Calculated properties

Crystal  System  Functional  Remark  EB(Pt 4f7/2) (EF = 0, calibrated to one experimental line) [eV]  Platinum 4f7/2 core-electron binding energy shift (ΔCEBE) from the same level in the substrate [eV]
adsorbate-free Pt(111)  surface Pt atom (bonded to 9 Pt, and to Mo of the adsorbate; 0.1 Å above the adsorbate-free surface's top heavy atom; one of 2 alike) beside the adsorbed product of the step MoO2Cl2 → MoOCl2* + O*, θ = 0.94 nm⁻²  RPBE ΔSCF on r²SCAN+rVV10 geometries  its lab check passed, but had no case like this; the program warned about the relaxation's electronic state; the product may have lower forms  71.27  0.21